## Sc<sub>5</sub>CuSe<sub>6</sub>S<sub>2</sub> (R3m, no. 160)
DFT-r2SCAN results
hole conductivity effective mass (directional harmonic mean): 0.921 mₑ
formation energy referenced to the F-43m phases of Sc<sub>5</sub>CuS<sub>8</sub> and Sc<sub>5</sub>CuSe<sub>8</sub>: 3.712 meV/atom

## Pb<sub>4</sub>SSe<sub>2</sub>Te (R3m, no. 160)
DFT-r2SCAN results
remark: doubtful
hole conductivity effective mass (directional harmonic mean): 0.140 mₑ

## BeHgS<sub>2</sub> (R3m, no. 160)
r²SCAN+D4 results
hole conductivity effective mass (directional harmonic mean): 0.411 mₑ

## YAgS<sub>2</sub> (C2/m, no. 12)
DFT-PBEsol results
hole conductivity effective mass (directional harmonic mean): 0.435 mₑ
Voigt–Reuss–Hill shear modulus: 22.67 GPa
isotropic Young's modulus in the Voigt–Reuss–Hill (VRH) scheme: 60.17 GPa
ν<sub>H</sub>: 0.327
longitudinal wave velocity of the polycrystalline aggregate: 4.256 km/s